Al5CaPd3 in Cmcm, no. 63 | r²SCAN | EFG tensor eigenvalue V_zz for Ca 1.21 ×10²¹ V/m² | calcium electric field gradient (EFG) asymmetry parameter 0.32 | magnitude of the Ca quadrupole coupling constant 1.19 MHz | position of the highest-frequency peak in the calcium NQR spectrum 0.253 MHz
Sc3Mg12Ag in P4/mmm | r²SCAN | EFG tensor eigenvalue V_zz for Ag 0.16 ×10²¹ V/m² | silver electric field gradient (EFG) asymmetry parameter 0.00
AlNi5Se8 in F-43m, no. 216 | r²SCAN | EFG tensor eigenvalue V_zz for Al 0.00 ×10²¹ V/m²
PtZr in Cmcm, no. 63 | r²SCAN | EFG tensor eigenvalue V_zz for Zr -1.12 ×10²¹ V/m² | zirconium electric field gradient (EFG) asymmetry parameter 0.96 | magnitude of the Zr quadrupole coupling constant 4.76 MHz | position of the highest-frequency peak in the zirconium NQR spectrum 1.27 MHz
La3Ni4Y in Pmm2, no. 25 | r²SCAN | EFG tensor eigenvalue V_zz for Y 3.01 ×10²¹ V/m² | yttrium electric field gradient (EFG) asymmetry parameter 1
InMn2Rh3 in Cmmm, no. 65 | r²SCAN | EFG tensor eigenvalue V_zz for Mn 0.73 ×10²¹ V/m² | manganese electric field gradient (EFG) asymmetry parameter 0.77 | magnitude of the Mn quadrupole coupling constant 5.80 MHz | position of the highest-frequency peak in the manganese NQR spectrum 1.59 MHz | EFG tensor eigenvalue V_zz for In 3.10 ×10²¹ V/m² | indium electric field gradient (EFG) asymmetry parameter 0.65
Au2GaYZn2 in P-3m1, no. 164 | r²SCAN | EFG tensor eigenvalue V_zz for Y -2.80 ×10²¹ V/m² | yttrium electric field gradient (EFG) asymmetry parameter 0.00 | EFG tensor eigenvalue V_zz for Zn 5.97 ×10²¹ V/m² | zinc electric field gradient (EFG) asymmetry parameter 0.00 | magnitude of the Zn quadrupole coupling constant 17.6 MHz | position of the highest-frequency peak in the zinc NQR spectrum 5.28 MHz
GeLaRh2Si in I4mm, no. 107 | r²SCAN | EFG tensor eigenvalue V_zz for Ge 4.43 ×10²¹ V/m² | germanium electric field gradient (EFG) asymmetry parameter 0.00 | magnitude of the Ge quadrupole coupling constant 21.0 MHz | position of the highest-frequency peak in the germanium NQR spectrum 3.50 MHz | EFG tensor eigenvalue V_zz for Si 2.83 ×10²¹ V/m² | silicon electric field gradient (EFG) asymmetry parameter 0.00
InPaSe3 in Cmcm, no. 63 | r2SCAN+rVV10 | EFG tensor eigenvalue V_zz for In 3.97 ×10²¹ V/m² | indium electric field gradient (EFG) asymmetry parameter 0.75 | magnitude of the In quadrupole coupling constant 74.2 MHz | position of the highest-frequency peak in the indium NQR spectrum 11.8 MHz | EFG tensor eigenvalue V_zz for Pa -20.2 ×10²¹ V/m² | protactinium electric field gradient (EFG) asymmetry parameter 0.55
Cs3H5Mn in I4/mcm, no. 140 | r²SCAN | EFG tensor eigenvalue V_zz for Mn -1.21 ×10²¹ V/m² | manganese electric field gradient (EFG) asymmetry parameter 0.00 | magnitude of the Mn quadrupole coupling constant 9.63 MHz | position of the highest-frequency peak in the manganese NQR spectrum 2.89 MHz
YCoRh2Ga4 in R-3m | r²SCAN | EFG tensor eigenvalue V_zz for Y 2.03 ×10²¹ V/m² | yttrium electric field gradient (EFG) asymmetry parameter 0.06 | EFG tensor eigenvalue V_zz for Co -0.69 ×10²¹ V/m² | cobalt electric field gradient (EFG) asymmetry parameter 0.73 | magnitude of the Co quadrupole coupling constant 7.02 MHz | position of the highest-frequency peak in the cobalt NQR spectrum 1.42 MHz
Be5Co in F-43m, no. 216 | r²SCAN | EFG tensor eigenvalue V_zz for Co 0.00 ×10²¹ V/m²